Simulation summary

1. petedunnite (CaZnSi<sub>2</sub>O<sub>6</sub>): r²SCAN mass per unit volume 3.85 g/cm3, E<sub>compound</sub> − E<sub>competing</sub> phases 9 meV per atom, energy of cohesion 5.85 eV/atom
2. LiNO3 [R-3c]: r2SCAN+rVV10 mass per unit volume 2.48 g/cm3, E<sub>compound</sub> − E<sub>competing</sub> phases -278 meV per atom, energy of cohesion 4.08 eV/atom [measured: density = 2310 kg/m³ (solid near melting temperature)]
3. La3GaI3 [I4132]: r2SCAN+rVV10 mass per unit volume 5.60 g/cm3, E<sub>compound</sub> − E<sub>competing</sub> phases -25 meV per atom, energy of cohesion 4.20 eV/atom, total DOS at the Fermi energy 0.45 per eV per atom
4. B-type Y<sub>2</sub>O<sub>3</sub>: r²SCAN mass per unit volume 5.45 g/cm3, E<sub>compound</sub> − E<sub>competing</sub> phases 34 meV per atom, energy of cohesion 7.19 eV/atom [measured: density = 5.43 g/cm³ (monoclinic); Y2O3 (Ia-3): cohesive energy = 7.257 eV per atom (heats of formation)]
5. Cu2GaAlS4 [I-4]: r²SCAN mass per unit volume 3.95 g/cm3, E<sub>compound</sub> − E<sub>competing</sub> phases 1 meV per atom
6. monoclinic LiHP<sub>2</sub>O<sub>6</sub> [C2/c, #15]: r²SCAN mass per unit volume 2.33 g/cm3, E<sub>compound</sub> − E<sub>competing</sub> phases 18 meV per atom, energy of cohesion 4.93 eV/atom
7. hexagonal YNi<sub>4</sub>B [P6/mmm, #191]: r²SCAN mass per unit volume 7.62 g/cm3, E<sub>compound</sub> − E<sub>competing</sub> phases -22 meV per atom, energy of cohesion 5.28 eV/atom, total DOS at the Fermi energy 0.38 per eV per atom
8. monoclinic BaMo<sub>4</sub>Sb<sub>2</sub>O<sub>16</sub> [C2/c, #15]: r2SCAN+rVV10 mass per unit volume 5.08 g/cm3, E<sub>compound</sub> − E<sub>competing</sub> phases 34 meV per atom, energy of cohesion 5.49 eV/atom
9. Ba3ZnO4 [R-3c]: r²SCAN mass per unit volume 6.02 g/cm3, E<sub>compound</sub> − E<sub>competing</sub> phases 28 meV per atom, energy of cohesion 4.86 eV/atom
10. triclinic NiAsO<sub>3</sub> [P1, #1]: r2SCAN+U mass per unit volume 5.76 g/cm3
11. trigonal CaAu<sub>6</sub>Bi<sub>2</sub> [P3m1, #156]: r²SCAN mass per unit volume 14.13 g/cm3, E<sub>compound</sub> − E<sub>competing</sub> phases 28 meV per atom, energy of cohesion 3.27 eV/atom, total DOS at the Fermi energy 0.29 per eV per atom
12. orthorhombic SrSiN<sub>2</sub> [Cmce, #64]: r²SCAN mass per unit volume 4.35 g/cm3, E<sub>compound</sub> − E<sub>competing</sub> phases -89 meV per atom, energy of cohesion 5.40 eV/atom
13. tetragonal Mn<sub>12</sub>Ge<sub>5</sub> [I4/m, #87]: r²SCAN mass per unit volume 6.38 g/cm3, E<sub>compound</sub> − E<sub>competing</sub> phases 45 meV per atom, energy of cohesion 3.55 eV/atom, total DOS at the Fermi energy 0.59 per eV per atom
14. tetragonal BeCdSn<sub>2</sub>As<sub>4</sub> [I-4, #82]: r²SCAN mass per unit volume 5.44 g/cm3, E<sub>compound</sub> − E<sub>competing</sub> phases 23 meV per atom
15. rhombohedral YIn<sub>3</sub>Se<sub>6</sub> [R3, #146]: r²SCAN mass per unit volume 5.65 g/cm3, E<sub>compound</sub> − E<sub>competing</sub> phases 68 meV per atom, energy of cohesion 3.65 eV/atom
16. tetragonal Sc<sub>5</sub>MgCo<sub>4</sub> [P4/mmm, #123]: r²SCAN mass per unit volume 4.68 g/cm3, E<sub>compound</sub> − E<sub>competing</sub> phases 3 meV per atom, energy of cohesion 4.33 eV/atom, total DOS at the Fermi energy 0.37 per eV per atom